DFT results

Compound  Symmetry  System  Functional  Strain normal to the (0001) plane [%]
Gd2SeP  R-3m  +1% isotropic strain within the (0001) plane  GGA-PBEsol  -0.892